[PET-OMat-S+D3(BJ) (machine-learned potential)] In3Al3SbP5 [Cm]: arithmetic mean of the Voigt and Reuss shear moduli = 34.69 GPa, VRH-averaged elastic modulus E = 89.16 GPa, highest zone-center phonon frequency of the computed cell = 422.4 cm^-1, ΔE_mix vs. R3m InAlSb2 and R3m InAlP2 = 5.075 meV/atom